crystal & system & theory & remark & result \\
\hline
a-InGaZnO (In:Ga:Zn = 3:1:1) & O atom (bonded to 1 In, 1 Ga and 1 Zn; 2.36 Å from the defect) at interstitial H (charge -1; as a hydroxyl; nearest metals Ga at 2.5 Å, In at 2.6 Å, In at 2.7 Å, Zn at 2.8 Å and In at 2.8 Å) & LAK on r²SCAN geometries & such values missed their lab check; a learned potential made the glass; it may ionize in a larger cell; metals trap two of the electrons, and in HSE06 such forms are almost never as stable as charge +1 & quadrupole coupling C_Q of ¹⁷O 5.11 MHz \\
amorphous In-Ga-O with In:Ga = 2:1 & O atom (bonded to 4 In; to 4 In and 1 Ga without the defect; 3.20 Å from the defect) at an O vacancy (charge +2; the missing O was bonded to 1 In and 2 Ga; nearest metals Ga at 2.6 Å, In at 2.7 Å, In at 2.9 Å, Ga at 2.9 Å and Ga at 3.5 Å) & r²SCAN & such values missed their lab check; a learned potential made the glass; includes a lasting rearrangement of the glass & quadrupole coupling C_Q of ¹⁷O 1.64 MHz; field-gradient asymmetry η 0.74 \\
amorphous Ga-Zn-O with Ga:Zn = 1:1 & O atom (neighbours Ga at 1.82 Å (which has 4 O), Ga at 1.84 Å (4 O), Zn at 2.01 Å (4 O); 2.84 Å from the defect) at an O vacancy holding one H (charge +1; as H on metal; the missing O was bonded to 2 Ga and 1 Zn; nearest metals Ga at 1.8 Å, Zn at 2.0 Å, Ga at 2.8 Å, Ga at 3.5 Å and Ga at 3.6 Å) & HSE06 on r²SCAN geometries & such values missed their lab check; a learned potential made the glass; the sign means little, as η is near 1 & quadrupole coupling C_Q of ¹⁷O -3.93 MHz; field-gradient asymmetry η 0.97 \\
a-InGaZnO (In:Ga:Zn = 1:4:1) & O atom (bonded to 1 In and 2 Ga at 1.85 to 2.10 Å), pristine structure from quench run 6 & r²SCAN with semicore states & such values missed their lab check; a learned potential made the glass & quadrupole coupling C_Q of ¹⁷O 6.19 MHz \\
amorphous Ga-Zn-O with Ga:Zn = 1:5 & O atom (bonded to 1 Ga and 2 Zn; 3.92 Å from the defect) at interstitial H (charge -1; as H on metal; nearest metals Zn at 1.5 Å, Zn at 2.0 Å, Zn at 2.7 Å, Zn at 2.8 Å and Zn at 3.0 Å) & HSE06 on r²SCAN geometries & such values missed their lab check; a learned potential made the glass; usually not the lowest form at this charge & quadrupole coupling C_Q of ¹⁷O 4.23 MHz \\
amorphous In-Ga-Zn oxide (In:Ga:Zn = 5:1:6) & O atom (bonded to 2 In and 1 Zn; to 3 In and 1 Zn without the defect; 2.53 Å from the defect) at an O vacancy holding one H (charge -1; as H on metal; the missing O was bonded to 3 In and 1 Zn; nearest metals Zn at 1.7 Å, In at 1.9 Å, In at 2.7 Å, Zn at 3.1 Å and In at 3.2 Å) & HSE06 on r²SCAN geometries & such values missed their lab check; a learned potential made the glass; metals trap two of the electrons, and in HSE06 such forms are almost never as stable as charge +1 & quadrupole coupling C_Q of ¹⁷O -3.29 MHz \\
a-InGaZnO (In:Ga:Zn = 5:1:3) & O atom (bonded to 2 In and 1 Ga; 3.44 Å from the defect) at an O vacancy (charge 0; the missing O was bonded to 2 In, 1 Ga and 1 Zn; nearest metals In at 1.7 Å, In at 1.9 Å, Zn at 2.6 Å, Ga at 3.2 Å and Ga at 3.3 Å) & HSE06 on r²SCAN geometries & such values missed their lab check; a learned potential made the glass & quadrupole coupling C_Q of ¹⁷O 5.02 MHz \\
amorphous Ga-Zn-O with Ga:Zn = 5:1 & O atom (bonded to 3 Ga; 2.00 Å from the defect) at an O vacancy (charge +2; the missing O was bonded to 3 Ga; nearest metals Ga at 1.7 Å, Ga at 2.4 Å, Ga at 2.7 Å, Ga at 2.9 Å and Ga at 3.2 Å) & HSE06 on r²SCAN geometries & such values missed their lab check; a learned potential made the glass; the sign means little, as η is near 1 & quadrupole coupling C_Q of ¹⁷O -5.09 MHz \\
a-InGaZnO (In:Ga:Zn = 3:2:1) & O atom (bonded to 2 In and 1 Ga at 1.82 to 2.17 Å), pristine structure from quench run 4 & r²SCAN with semicore states & such values missed their lab check; a learned potential made the glass & quadrupole coupling C_Q of ¹⁷O 3.28 MHz \\
amorphous Ga-Zn oxide (Ga:Zn = 1:2) & O atom (bonded to 1 Ga and 2 Zn; 2.68 Å from the defect) at an O vacancy (charge +2; the missing O was bonded to 4 Zn; nearest metals Zn at 2.4 Å, Zn at 2.5 Å, Zn at 2.7 Å, Zn at 2.8 Å and Zn at 3.2 Å) & HSE06 on r²SCAN geometries & such values missed their lab check; a learned potential made the glass & quadrupole coupling C_Q of ¹⁷O 3.55 MHz \\
a-InGaZnO (In:Ga:Zn = 2:3:1) & O atom (bonded to 1 In and 2 Ga; 2.71 Å from the defect) at an O vacancy holding one H (charge -1; as H on metal; the missing O was bonded to 1 In, 2 Ga and 1 Zn; nearest metals In at 1.6 Å, Ga at 2.0 Å, Ga at 2.1 Å, Zn at 2.7 Å and Ga at 3.5 Å) & LAK on r²SCAN geometries & such values missed their lab check; a learned potential made the glass; it may ionize in a larger cell; metals trap two of the electrons, and in HSE06 such forms are almost never as stable as charge +1 & quadrupole coupling C_Q of ¹⁷O 5.65 MHz \\
melt-quenched amorphous InGaZnO$_4$ (quench rate 3 K/ps) & O atom (bonded to 2 In, 1 Ga and 1 Zn; 2.67 Å from the defect) at an O vacancy with one H 2.3 Å away (charge -1; as H on metal; the missing O was bonded to 2 In and 1 Ga; the metals nearest to the vacant site are Ga at 1.4 Å, In at 1.8 Å, In at 2.2 Å, Ga at 3.3 Å and Zn at 3.5 Å) & HSE06 on r²SCAN geometries & such values missed their lab check; a learned potential made the glass; metals trap two of the electrons, and in HSE06 such forms are almost never as stable as charge +1 & quadrupole coupling C_Q of ¹⁷O -3.52 MHz \\
amorphous In-Zn-O with In:Zn = 2:1 & O atom (bonded to 1 In and 3 Zn; 2.74 Å from the defect) at interstitial H (charge -1; as H on metal; nearest metals In at 1.9 Å, In at 2.0 Å, In at 2.2 Å, In at 3.0 Å and Zn at 3.3 Å) & r²SCAN & such values missed their lab check; a learned potential made the glass; usually not the lowest form at this charge; includes a lasting rearrangement of the glass & quadrupole coupling C_Q of ¹⁷O -1.92 MHz; field-gradient asymmetry η 0.79 \\
a-InGaZnO (In:Ga:Zn = 2:1:3) & O atom (bonded to 1 In and 2 Zn at 1.91 to 2.11 Å), pristine structure from quench run 7 & r²SCAN with semicore states & such values missed their lab check; a learned potential made the glass & quadrupole coupling C_Q of ¹⁷O 4.67 MHz \\
amorphous In-Ga-O with In:Ga = 1:5 & O atom (bonded to 3 Ga; 2.84 Å from the defect) at an O vacancy (charge +2; the missing O was bonded to 3 Ga; nearest metals Ga at 2.0 Å, Ga at 2.0 Å, Ga at 2.3 Å, Ga at 2.8 Å and Ga at 3.0 Å) & HSE06 on r²SCAN geometries & such values missed their lab check; a learned potential made the glass & quadrupole coupling C_Q of ¹⁷O 5.94 MHz \\
amorphous In-Ga oxide (In:Ga = 1:1) & O atom (bonded to 1 In and 2 Ga; 3.72 Å from the defect) (the higher in coupling of 2 such) at interstitial H (charge -1; as a hydroxyl; nearest metals In at 2.4 Å, Ga at 2.6 Å, In at 2.8 Å, Ga at 3.1 Å and Ga at 3.3 Å) & HSE06 on r²SCAN geometries & such values missed their lab check; a learned potential made the glass; metals trap two of the electrons, and in HSE06 such forms are almost never as stable as charge +1 & quadrupole coupling C_Q of ¹⁷O 4.90 MHz \\
amorphous In-Ga-O with In:Ga = 1:2 & O atom (bonded to 1 In and 2 Ga; 3.61 Å from the defect) (the lower in coupling of 2 such) at an O vacancy with one H 2.7 Å away (charge -1; as H on metal; the missing O was bonded to 1 In and 2 Ga; the metals nearest to the vacant site are Ga at 0.8 Å, In at 2.3 Å, Ga at 2.8 Å, Ga at 3.2 Å and Ga at 3.5 Å) & HSE06 on r²SCAN geometries & such values missed their lab check; a learned potential made the glass; metals trap two of the electrons, and in HSE06 such forms are almost never as stable as charge +1 & quadrupole coupling C_Q of ¹⁷O -2.18 MHz \\
a-InGaZnO (In:Ga:Zn = 1:3:2) & O atom (bonded to 2 Ga and 1 Zn at 1.81 to 1.97 Å), pristine structure from quench run 6 & LAK on r²SCAN geometries & such values missed their lab check; a learned potential made the glass & quadrupole coupling C_Q of ¹⁷O 5.62 MHz \\
a-InGaZnO (In:Ga:Zn = 1:2:1) & O atom (bonded to 2 In and 1 Ga; to 3 In without the defect; 2.54 Å from the defect) at an O vacancy holding one H (charge -1; as H on metal; the missing O was bonded to 1 In and 2 Ga; nearest metals Ga at 1.9 Å, Ga at 1.9 Å, Zn at 3.0 Å, Ga at 3.1 Å and Ga at 3.2 Å) & LAK on r²SCAN geometries & such values missed their lab check; a learned potential made the glass; it may ionize in a larger cell; metals trap two of the electrons, and in HSE06 such forms are almost never as stable as charge +1; includes a lasting rearrangement of the glass & quadrupole coupling C_Q of ¹⁷O -5.52 MHz \\
amorphous-phase Ga$_2$O$_3$ & O atom (bonded to 3 Ga; 2.73 Å from the defect) at interstitial H (charge +1; as a hydroxyl; nearest metals Ga at 2.4 Å, Ga at 2.4 Å, Ga at 2.5 Å, Ga at 2.5 Å and Ga at 2.6 Å) & HSE06 on r²SCAN geometries & such values missed their lab check; a learned potential made the glass & quadrupole coupling C_Q of ¹⁷O 5.50 MHz \\
amorphous In-Zn oxide (In:Zn = 1:3) & O atom (bonded to 1 In and 3 Zn; 3.14 Å from the defect) at an O vacancy with one H 2.4 Å away (charge -1; as H on metal; the missing O was bonded to 1 In and 3 Zn; the metals nearest to the vacant site are In at 1.7 Å, Zn at 1.8 Å, Zn at 2.0 Å, Zn at 2.3 Å and In at 3.3 Å) & r²SCAN & such values missed their lab check; a learned potential made the glass; it may ionize in a larger cell; metals trap two of the electrons, and in HSE06 such forms are almost never as stable as charge +1 & quadrupole coupling C_Q of ¹⁷O -2.28 MHz; field-gradient asymmetry η 0.66 \\
a-InGaZnO (In:Ga:Zn = 10:1:1) & O atom (bonded to 1 In, 1 Ga and 1 Zn; to 2 In, 1 Ga and 1 Zn without the defect; 2.88 Å from the defect) at an O vacancy holding two H (charge 0; as two H on metals; the missing O was bonded to 2 Ga and 1 Zn; nearest metals Ga at 1.6 Å, Ga at 2.1 Å, Zn at 2.1 Å, Ga at 3.2 Å and In at 3.5 Å) & r²SCAN & such values missed their lab check; a learned potential made the glass; includes a lasting rearrangement of the glass & quadrupole coupling C_Q of ¹⁷O 5.63 MHz; field-gradient asymmetry η 0.78 \\
a-InGaZnO (In:Ga:Zn = 1:3:6) & O atom (neighbours Ga at 1.90 Å (which has 4 O), Zn at 2.02 Å (4 O), In at 2.10 Å (5 O), Zn at 2.41 Å (5 O); 2.47 Å from the defect) at an O vacancy (charge 0; the missing O was bonded to 1 In, 1 Ga and 2 Zn; nearest metals Zn at 1.6 Å, Zn at 1.7 Å, In at 2.2 Å, Ga at 2.4 Å and Zn at 2.8 Å) & LAK on r²SCAN geometries & such values missed their lab check; a learned potential made the glass & quadrupole coupling C_Q of ¹⁷O 4.37 MHz; field-gradient asymmetry η 0.42 \\
a-InGaZnO (In:Ga:Zn = 4:1:1) & O atom (bonded to 1 In, 1 Ga and 1 Zn; to 1 In, 1 Ga and 2 Zn without the defect; 3.32 Å from the defect) at an O vacancy (charge +2; the missing O was bonded to 3 In; nearest metals In at 2.3 Å, In at 2.5 Å, In at 2.8 Å, In at 3.0 Å and In at 3.1 Å) & HSE06 on r²SCAN geometries & such values missed their lab check; a learned potential made the glass & quadrupole coupling C_Q of ¹⁷O 3.54 MHz \\